{"compound": "zinc blende ZnSe", "space_group": "No. 216", "system": "pair made of interstitial H and Li at the Zn position, charge 0, atom: Se with 1 H at 1.47 Å and 3 Zn at 2.52 Å, 1.5 Å from the defect", "method": "r2SCAN ΔSCF", "remark": "such values missed their lab check, which had only other elements", "Se 3d core-level shift (CLS) referenced to the ideal bulk crystal [eV]": 1.10, "initial-state Se 3d binding-energy shift with respect to the pristine crystal [eV]": 0.85, "ΔE_B(Se 3d) due to final-state effects (vs. the pristine host) [eV]": 0.25}